Computed values

crystal; system; theory; remark; potential energy (relative to the slab at rest and the projectile far away) [eV]
bare Pt(111); one impact of a neutral 14.3 eV Xe atom, incident at 45° from the normal, on a line that passes 1.08 Å from Pt at the top and 1.87 Å from Pt at the top, slab at 0 K, at the moment of the greatest force on the projectile; r²SCAN+rVV10 on r²SCAN geometries; "not checked against measurements; one trajectory, not a mean"; 5.75
clean (100) surface of tungsten; one impact of a neutral 15 eV He atom, incident along the normal, on a line that passes 1.46 Å from W at the top and 1.59 Å from W at the top, slab at 0 K, at the moment of the greatest force on the projectile; r²SCAN; "not checked against measurements; one trajectory, not a mean"; 13.25
(0001)-oriented graphite; one impact of a neutral 42 eV Ar atom, incident along the normal, on a line that passes 0.70 Å from C at the top and 0.72 Å from C at the top, slab at 0 K, at the moment of the greatest force on the projectile; r²SCAN; "not checked against measurements; one trajectory, not a mean"; 19.84
amorphous SiO2 with 1.4 free OH per nm²; one impact of a neutral 15 eV Ar atom, incident along the normal, aimed at a point 0.1 Å from the middle of the widest gap between the top atoms, on a line that passes 0.78 Å from O 3.4 Å below the top and 1.48 Å from Si 3.7 Å below the top, slab at 0 K, at the moment of the greatest force on the projectile; r²SCAN; "not checked against measurements; one trajectory, not a mean; a learned potential made the glass"; 5.35
adsorbate-free monoclinic HfO2(-111); one impact of a neutral 75 eV Ar atom, incident along the normal, aimed at a point 0.1 Å from the highest Hf atom, on a line that passes 1.69 Å from O at the top and 0.10 Å from Hf 0.9 Å below the top, slab at 0 K, at the moment of the greatest force on the projectile; PBEsol on r²SCAN geometries; "not checked against measurements; the pseudopotentials make the closest collision's repulsion too high; one trajectory, not a mean"; 60.70
Si(100)-(2×1):Br with one Br per dimer Si atom; one impact of a neutral 25 eV Ar atom, incident along the normal, aimed at a point 0.1 Å from the highest Si atom, on a line that passes 0.77 Å from Br 2.1 Å above the top and 0.10 Å from Si at the top, slab at 0 K, at the moment of the greatest force on the projectile; r²SCAN; "not checked against measurements; one trajectory, not a mean"; 14.56
clean Si0.5Ge0.5(100) with the p(2×2) buckled-dimer reconstruction; one impact of a neutral 25 eV Ar atom, incident along the normal, on a line that passes 0.80 Å from Ge at the top and 1.81 Å from Ge 1.5 Å below the top, slab at 0 K, at the moment of the greatest force on the projectile; r²SCAN; "not checked against measurements; one trajectory, not a mean"; 11.71
monolayer of MoS2; one impact of a neutral 5 eV H atom, incident along the normal, aimed at a point 0.1 Å from the highest Mo atom, on a line that passes 1.77 Å from S at the top and 1.80 Å from S at the top, slab at 0 K, at the moment of the greatest force on the projectile; r²SCAN+rVV10 on r²SCAN geometries; "not checked against measurements; one trajectory, not a mean"; 4.90
Mo(110), with half a layer of O in threefold hollows (2×1); one impact of a neutral 25 eV Ar atom, incident along the normal, on a line that passes 0.72 Å from O 1.1 Å above the top and 0.97 Å from Mo 0.1 Å below the top, slab at 0 K, at the moment of the greatest force on the projectile; RPBE on r²SCAN geometries; "not checked against measurements; one trajectory, not a mean"; 14.93
initially bare Cu(111), after adding 9.1 Cl per nm²; one impact of a neutral 25 eV Ar atom, incident along the normal, aimed at a point 0.1 Å from the middle of the widest gap between the top atoms, on a line that passes 0.09 Å from Cu 0.5 Å below the top and 1.39 Å from Cu 2.5 Å below the top, slab at 0 K, at the moment of the greatest force on the projectile; PBEsol on r²SCAN geometries; "not checked against measurements; one trajectory, not a mean"; 15.81
bare Ru(0001); one impact of a neutral 15 eV Ar atom, incident along the normal, aimed at a point 0.1 Å from the highest Ru atom, on a line that passes 0.10 Å from Ru at the top and 1.48 Å from Ru 2.0 Å below the top, slab at 0 K, at the moment of the greatest force on the projectile; PBEsol on r²SCAN geometries; "not checked against measurements; one trajectory, not a mean"; 10.82